{"compound": "adsorbed F atom on suspended monolayer WS2 (2H phase) under 2% biaxial compression", "method": "rev-vdW-DF2", "remark": "such values missed their lab check", "transition level above valence band (+1/0) [eV]": 0.11, "transition level below conduction band (+1/0) [eV]": 1.77, "transition level relative to the vacuum level (+1/0) [eV]": -5.74, "transition level above valence band (0/-1) [eV]": 0.78, "transition level below conduction band (0/-1) [eV]": 1.10, "transition level relative to the vacuum level (0/-1) [eV]": -5.07}
{"compound": "shorted capacitor of wurtzite Al0.67Sc0.33N (0001) on Pt(111) and under W-ended WN(0001)", "system": "8 cation planes thick, ordered alloy with zigzag chains of the rarer cation, fcc Pt and NiAs-type WN strained to fit the film, abrupt single-domain model, polarized away from the top interface", "method": "r2SCAN+rVV10", "remark": "the same calculation in HSE06 missed its lab check", "electron barrier (interface that the polarization points away from) [eV]": 0.75, "electron barrier (interface that the polarization points toward) [eV]": 2.24, "hole barrier (interface that the polarization points away from) [eV]": 2.66, "hole barrier (interface that the polarization points toward) [eV]": 1.17}
{"compound": "a single Co adatom on Cu(111) with Pd in a quarter of its top layer", "method": "transition-state theory on PBEsol with r2SCAN+rVV10's prefactor", "remark": "not checked against measurements; the added element's arrangement is assumed", "rate per path of hopping in the easiest direction (25 °C) [s⁻¹]": 4.4e+09, "rate per path of hopping in the easiest direction (100 °C) [s⁻¹]": 1.4e+10, "rate per path of hopping in the easiest direction (250 °C) [s⁻¹]": 5.5e+10}
{"compound": "dissociation of adsorbed Mo((CH3)3CN)2(N(CH3)2)2 into Mo((CH3)3CN)(N(CH3)2)2 and (CH3)3CN, both adsorbed, on molybdenum (321) precovered by 7.8 O atoms per square nanometre", "system": "1.67 nm² of surface per periodic cell", "method": "r2SCAN+rVV10//rev-vdW-DF2", "remark": "the same calculation in rev-vdW-DF2 missed its lab check on clean surfaces' barriers", "energy of the transition state relative to the gas-phase reactant [eV]": -2.68}
{"compound": "P-doped CdTe (F-43m, 9.0×10²⁰ cm⁻³, 6.25% of Te sites substituted)", "system": "neutral dopants in a periodic supercell, lattice constants fixed at the undoped r2SCAN+rVV10 values, without SOC", "method": "HSE06 on r2SCAN geometries", "remark": "not checked against measurements", "dopant scattering potential for holes (rms matrix element times cell volume, between states 0.68 Å⁻¹ apart and 0.19 eV from the band edge) [eV Å³]": 60}
{"compound": "zincblende GaAs", "space_group": "F-43m, #216", "system": "As-site C complexed with As-site Te, charge state 0", "method": "DFT (r2SCAN)", "Bader charge of Ga (one atom 1.4 Å from the defect's centre) [e]": 0.81, "Bader charge of Ga (mean over 2 atoms 2.8 Å from the defect's centre) [e]": 0.82, "Bader charge of Ga (mean over 2 atoms 3.4 Å from the defect's centre) [e]": 0.64, "Bader charge of Ga (one atom 3.9 Å from the defect's centre) [e]": 0.81, "Bader charge of As (mean over 2 atoms 4.4 Å from the defect's centre) [e]": -0.67, "Bader charge of Ga (one atom 4.5 Å from the defect's centre) [e]": 0.65}
{"compound": "diffusion of the pair of substitutional S and a vacancy on Si sites along the coincidence interface of tetragonal MoSi2(110) with Si-terminated 3C-SiC(111)", "system": "4:9 surface unit cells, twist angle 0.1°, in-plane strain in SiC of -2% and -2.3%", "method": "RPBE", "remark": "the same calculation in r2SCAN missed its lab check; an idealized interface", "migration barrier (along [-111]) [eV]": 2.22, "migration barrier (in the plane, perpendicular to [-111]) [eV]": 2.22, "migration barrier in the easiest direction minus the bulk's [eV]": 1.18, "migration barrier in the easiest direction minus the bulk's, plus the segregation energy [eV]": -0.62}
{"compound": "Ni3Si", "space_group": "Pm-3m, #221", "system": "S bound to the Ni vacancy, S with 11 Ni and 1 Si neighbors, one Si leaving its site to form the antisite Si_Ni, incl. vacancy formation, μ_S from H2S consumed and H2 released, μ_Ni from pure Ni", "method": "r2SCAN+rVV10 on rescaled r2SCAN geometries", "remark": "not checked against measurements", "solution energy (without zero-point energy) [eV]": 2.26, "solution energy (with zero-point energy from r2SCAN) [eV]": 2.16}
{"compound": "free-standing wurtzite (P6_3mc) GaN(0001) slab with 6 cation layers", "system": "2×2 periodicity, ion pairs adsorbed at 1 per 35 Å², NH2⁻ on the positive side and H⁺ on the negative side", "method": "r2SCAN on r2SCAN+rVV10 geometries", "remark": "not checked against measurements; unsure, as the film's gap is nearly or fully closed in r2SCAN+rVV10; without spin, though a triplet is lower in r2SCAN+rVV10; includes the effect of the field from its faces' net charge; it may have no barrier to the lower form; only metastable", "excess energy per surface area (mean of both faces, relative to the crystal and free NH3 at 0 K) [J/m²]": 2.180, "energy relative to the bulk wurtzite (P63mc) phase and free NH3 at 0 K [meV per cation]": 398.3, "energy change from the bare film (per pair of charges put on the faces, taking up NH3, negative if favorable) [eV]": -4.897}
{"compound": "SnO2(110) (rutile), hydroxylated, with 4.7 terminal OH/nm² and 4.7 bridging OH/nm²", "system": "In atom (in CH4InO; bonded to O and C, and to 2 O of the surface) of the adsorbed product of the step O-InMe2* + H2O → O-InMe(OH)* + CH4 (earlier: InMe3 binds at O-H and loses Me as CH4), 0.78 nm⁻² coverage", "method": "PBEsol ΔSCF on r2SCAN+rVV10 geometries", "remark": "its lab check passed, but had no case like this; its calibration, in a metal, may not carry over; the product may have lower forms", "core-level In 3d5/2 binding energy (from the vacuum level of the adsorbate-free surface, calibrated to one measured line) [eV]": 450.51}
{"compound": "TMS-functionalized α-cristobalite SiO2(101) with 2.4 O-TMS and 2.4 OH per nm²", "system": "C atom (in COS; bonded to O and S, and to C of the surface) of reacted COS (turned into C2H3OS (with CH3 from the slab, on Si)), 0.61 nm⁻² coverage", "method": "PBEsol ΔSCF on r2SCAN+rVV10 geometries", "remark": "not checked against measurements; one of several forms of this termination; other products may be lower; less sure, as electrons probably drifted into a level that the hole pulls down", "core-level C 1s binding-energy shift (relative to C bonded to O and S in gaseous COS) [eV]": -2.67}
{"compound": "F interstitial in an amorphous Ga-Zn mixed oxide (Ga:Zn = 5:1 by moles of metal)", "method": "HSE06 (relaxed in HSE06)", "remark": "a learned potential made the glass; not checked against measurements; a lower hop is often missed; one hop doesn't show how mobile it is", "standard deviation over sites of the lowest single-hop barrier (charge -1, F moves to another place) [eV]": 0.34}